Within r2SCAN meta-GGA, a Zn atom (neighbours O at 1.81, 1.90 and 1.92 Å; nearest metal Zn at 2.76 Å; 2.36 Å from the defect) at an O vacancy (charge +2; the missing O was bonded to 1 In and 3 Zn; nearest metals Zn at 2.4 Å, In at 2.4 Å, Zn at 2.5 Å, Zn at 2.7 Å and Zn at 2.9 Å) in amorphous indium zinc oxide with an atomic In:Zn ratio of 1:3 (remark: not checked against measurements; a learned potential made the glass; without the cell's charged background, about 0.2 eV higher per unit of positive charge; with the core hole its sign may differ) is found to have a Zn 1s BE shift (initial state only) vs. mean Zn BE of the defect-free film of 1.07 eV and a change in the atom's initial-state Zn 1s binding energy on introducing the defect of 1.35 eV.
Within r2SCAN meta-GGA, a Zn atom (neighbours O at 1.96, 1.97, 2.04 and 2.05 Å; nearest metal Zn at 2.65 Å; 3.93 Å from the defect) at an O vacancy (charge +2; the missing O was bonded to 2 Ga and 1 Zn; nearest metals Ga at 3.0 Å, Zn at 3.0 Å, Ga at 3.0 Å, Ga at 3.0 Å and Ga at 3.7 Å) in amorphous gallium zinc oxide with an atomic Ga:Zn ratio of 1:1 (remark: not checked against measurements; a learned potential made the glass; includes a lasting rearrangement of the glass; without the cell's charged background, about 0.2 eV higher per unit of positive charge; with the core hole its sign may differ) is found to have a Zn 1s BE shift (initial state only) vs. mean Zn BE of the defect-free film of 0.12 eV and a change in the atom's initial-state Zn 1s binding energy on introducing the defect of 0.35 eV.
A Zn atom (bonded to 4 O; 3.58 Å from the defect) at interstitial H (charge -1; as H on metal; nearest metals Zn at 1.7 Å, In at 1.9 Å, In at 2.8 Å, Zn at 2.8 Å and Zn at 2.9 Å) in amorphous In-Zn oxide (In:Zn = 1:5) was studied in r2SCAN meta-GGA (remark: not checked against measurements; a learned potential made the glass; usually not the lowest form at this charge; without the cell's charged background, about 0.2 eV higher per unit of positive charge; with the core hole its sign may differ), where its Zn 1s BE shift (initial state only) vs. mean Zn BE of the defect-free film equals -0.09 eV and its change in the atom's initial-state Zn 1s binding energy on introducing the defect equals -0.01 eV.
Within r2SCAN meta-GGA, a Zn atom (bonded to 4 O; 2.58 Å from the defect) at interstitial H (charge -1; as a hydroxyl; nearest metals Zn at 2.5 Å, Zn at 2.5 Å, Zn at 2.6 Å, Zn at 2.6 Å and Zn at 2.9 Å) in amorphous gallium zinc oxide with an atomic Ga:Zn ratio of 1:5 (remark: not checked against measurements; a learned potential made the glass; it may ionize in a larger cell; metals trap two of the electrons, and in HSE06 such forms are almost never as stable as charge +1; includes a lasting rearrangement of the glass; without the cell's charged background, about 0.2 eV higher per unit of positive charge; with the core hole its sign may differ) is found to have a Zn 1s BE shift (initial state only) vs. mean Zn BE of the defect-free film of 0.21 eV and a change in the atom's initial-state Zn 1s binding energy on introducing the defect of 0.32 eV.
Within r2SCAN meta-GGA, a Zn atom (bonded to 5 O; to 4 O without the defect; 2.56 Å from the defect) at interstitial H (charge -1; as a hydroxyl; nearest metals Zn at 2.3 Å, Zn at 2.4 Å, Zn at 2.5 Å, Zn at 2.6 Å and In at 2.8 Å) in amorphous 2:1:3 indium-gallium-zinc oxide (remark: not checked against measurements; a learned potential made the glass; metals trap two of the electrons, and in HSE06 such forms are almost never as stable as charge +1; includes a lasting rearrangement of the glass; without the cell's charged background, about 0.2 eV higher per unit of positive charge; with the core hole its sign may differ) is found to have a Zn 1s BE shift (initial state only) vs. mean Zn BE of the defect-free film of 0.08 eV and a change in the atom's initial-state Zn 1s binding energy on introducing the defect of -0.19 eV.
A Zn atom (bonded to 4 O; 3.29 Å from the defect) at interstitial H (charge -1; as H on metal; nearest metals Ga at 1.5 Å, Ga at 2.6 Å, Ga at 2.8 Å, Ga at 3.1 Å and Zn at 3.1 Å) in amorphous gallium zinc oxide with an atomic Ga:Zn ratio of 2:1 was studied in r2SCAN meta-GGA (remark: not checked against measurements; a learned potential made the glass; usually not the lowest form at this charge; includes a lasting rearrangement of the glass; without the cell's charged background, about 0.2 eV higher per unit of positive charge; with the core hole its sign may differ), where its Zn 1s BE shift (initial state only) vs. mean Zn BE of the defect-free film equals -0.05 eV and its change in the atom's initial-state Zn 1s binding energy on introducing the defect equals 0.11 eV.
A Zn atom (bonded to 4 O; 3.79 Å from the defect) at interstitial H (charge +1; as a hydroxyl; nearest metals Zn at 2.3 Å, Ga at 2.4 Å, Zn at 2.5 Å, Ga at 2.6 Å and Zn at 3.1 Å) in amorphous 1:1:4 indium-gallium-zinc oxide was studied in r2SCAN meta-GGA (remark: not checked against measurements; a learned potential made the glass; includes a lasting rearrangement of the glass; without the cell's charged background, about 0.2 eV higher per unit of positive charge; with the core hole its sign may differ), where its Zn 1s BE shift (initial state only) vs. mean Zn BE of the defect-free film equals 0.57 eV and its change in the atom's initial-state Zn 1s binding energy on introducing the defect equals 0.14 eV.
A Zn atom (bonded to 4 O; to 5 O without the defect; 2.55 Å from the defect) at an O vacancy (charge +2; the missing O was bonded to 1 Ga and 3 Zn; nearest metals Zn at 2.3 Å, Zn at 2.5 Å, Zn at 2.6 Å, Ga at 2.8 Å and Zn at 3.2 Å) in amorphous In-Ga-Zn oxide (In:Ga:Zn = 1:3:6) was studied in r2SCAN meta-GGA (remark: not checked against measurements; a learned potential made the glass; includes a lasting rearrangement of the glass; without the cell's charged background, about 0.2 eV higher per unit of positive charge; with the core hole its sign may differ), where its Zn 1s BE shift (initial state only) vs. mean Zn BE of the defect-free film equals 0.37 eV and its change in the atom's initial-state Zn 1s binding energy on introducing the defect equals 0.46 eV.
A Zn atom (bonded to 4 O; 3.16 Å from the defect) at interstitial H (charge +1; as a hydroxyl; nearest metals Ga at 2.3 Å, Zn at 2.4 Å, Zn at 2.5 Å, Zn at 2.7 Å and Ga at 2.9 Å) in amorphous In-Ga-Zn oxide (In:Ga:Zn = 1:3:2) was studied in r2SCAN meta-GGA (remark: not checked against measurements; a learned potential made the glass; includes a lasting rearrangement of the glass; without the cell's charged background, about 0.2 eV higher per unit of positive charge; with the core hole its sign may differ), where its Zn 1s BE shift (initial state only) vs. mean Zn BE of the defect-free film equals 0.21 eV and its change in the atom's initial-state Zn 1s binding energy on introducing the defect equals 0.21 eV.
Within r2SCAN meta-GGA, a Zn atom (bonded to 4 O; 3.34 Å from the defect) at an O vacancy (charge +2; the missing O was bonded to 4 Zn; nearest metals Zn at 2.2 Å, Zn at 2.6 Å, Zn at 2.8 Å, Ga at 3.1 Å and Zn at 3.3 Å) in amorphous gallium zinc oxide with an atomic Ga:Zn ratio of 1:2 (remark: not checked against measurements; a learned potential made the glass; includes a lasting rearrangement of the glass; without the cell's charged background, about 0.2 eV higher per unit of positive charge; with the core hole its sign may differ) is found to have a Zn 1s BE shift (initial state only) vs. mean Zn BE of the defect-free film of -0.06 eV and a change in the atom's initial-state Zn 1s binding energy on introducing the defect of 0.00 eV.
A Zn atom (bonded to 4 O; 3.91 Å from the defect) at an O vacancy holding two H (charge +2; as one H on metal and a hydroxyl; the missing O was bonded to 3 In; nearest metals In at 2.0 Å, In at 2.3 Å, In at 2.7 Å, Zn at 2.8 Å and In at 3.5 Å) in amorphous indium zinc oxide with an atomic In:Zn ratio of 5:1 was studied in r2SCAN meta-GGA (remark: not checked against measurements; a learned potential made the glass; without the cell's charged background, about 0.2 eV higher per unit of positive charge; with the core hole its sign may differ), where its Zn 1s BE shift (initial state only) vs. mean Zn BE of the defect-free film equals -0.33 eV and its change in the atom's initial-state Zn 1s binding energy on introducing the defect equals 0.12 eV.